Crystal, Symmetry, Method, Remark, Theoretical band gap [eV], observed
Au5Sn, P2/m, HSE, doubtful, 0.00, "Au5Sn (R32): band gap 0 eV (a metal, no gap)"
PdSBr, C2/m, GW (G0W0@HSE06), -, 2.11, -